Simulation summary

formula  symmetry  system  functional  result
MgAg2TeSe4(110)  Imma  d_slab = 13.9 Å  PBEsol  nearest-neighbor distance averaged over all atoms 2.689 Å; separation of the film's two opposite outermost atomic planes 11.49 Å; minimum distance between any two atoms 2.607 Å
Na2CdTiO4  I-4  (100) surface, 7.6 Å film  HSE06  nearest-neighbor distance averaged over all atoms 1.941 Å; separation of the film's two opposite outermost atomic planes 7.030 Å; minimum distance between any two atoms 1.700 Å
Pd3CuGa2(110)  P4/mmm  d_slab = 8.9 Å  r2SCAN  nearest-neighbor distance averaged over all atoms 2.561 Å; separation of the film's two opposite outermost atomic planes 7.007 Å; minimum distance between any two atoms 2.503 Å
In3AsS3(010)  Cm  d_slab = 8.1 Å  HSE06  nearest-neighbor distance averaged over all atoms 2.441 Å; separation of the film's two opposite outermost atomic planes 7.677 Å; minimum distance between any two atoms 2.368 Å
dicesium uranium hexabromide(111)  Fm-3m  d_slab = 12.7 Å  PBEsol  nearest-neighbor distance averaged over all atoms 2.978 Å; separation of the film's two opposite outermost atomic planes 9.502 Å; minimum distance between any two atoms 2.741 Å
alpha-dimagnesium tricarbide(001)  -  d_slab = 7.4 Å  HSE06  nearest-neighbor distance averaged over all atoms 1.646 Å; separation of the film's two opposite outermost atomic planes 5.571 Å; minimum distance between any two atoms 1.317 Å
Ti3GaN(100)  P4/mbm  d_slab = 11.3 Å  r2SCAN  nearest-neighbor distance averaged over all atoms 2.144 Å; separation of the film's two opposite outermost atomic planes 10.45 Å; minimum distance between any two atoms 1.867 Å
La2AgSi3(11-20)  P-6m2  d_slab = 4.2 Å  r2SCAN  nearest-neighbor distance averaged over all atoms 2.635 Å; separation of the film's two opposite outermost atomic planes 2.849 Å; minimum distance between any two atoms 2.426 Å
Hf3TiIn(001)  Cmcm  d_slab = 6.5 Å  r2SCAN  nearest-neighbor distance averaged over all atoms 2.939 Å; separation of the film's two opposite outermost atomic planes 4.626 Å; minimum distance between any two atoms 2.790 Å
ScHfIr2  -  (100) slab, t_film ≈ 9 Å, surface ∥ parent {110}_cubic, outermost Ir → Pt  PBEsol  nearest-neighbor distance averaged over all atoms 2.742 Å; thickness d from the bottommost to the topmost atom 7.084 Å; nearest-neighbour distance from a substitution site to the rest of the slab 2.681 Å
ScMn2Ga4(101)  I4/mmm  d_slab = 7.9 Å  r2SCAN  nearest-neighbor distance averaged over all atoms 2.601 Å; separation of the film's two opposite outermost atomic planes 6.620 Å; minimum distance between any two atoms 2.475 Å
CaNiCN  P4/nmm  (100) surface, 10.3 Å film  r2SCAN  nearest-neighbor distance averaged over all atoms 1.761 Å; separation of the film's two opposite outermost atomic planes 8.704 Å; minimum distance between any two atoms 1.250 Å
Pt3Au2  R-3m  (10-11) surface, 9.7 Å film  r2SCAN  nearest-neighbor distance averaged over all atoms 2.709 Å; separation of the film's two opposite outermost atomic planes 8.589 Å; minimum distance between any two atoms 2.649 Å
Pd2AgSn4  R-3m  (10-11) surface, 3.7 Å film  r2SCAN  nearest-neighbor distance averaged over all atoms 2.676 Å; separation of the film's two opposite outermost atomic planes 1.789 Å; minimum distance between any two atoms 2.658 Å
Pb5SnTe6(010)  C2/m  d_slab = 6.8 Å  r2SCAN  nearest-neighbor distance averaged over all atoms 3.154 Å; separation of the film's two opposite outermost atomic planes 4.387 Å; minimum distance between any two atoms 3.125 Å
YMn2B2  I4/mmm  (100) surface, 3.4 Å film  PBEsol  nearest-neighbor distance averaged over all atoms 2.073 Å; separation of the film's two opposite outermost atomic planes 2.779 Å; minimum distance between any two atoms 1.797 Å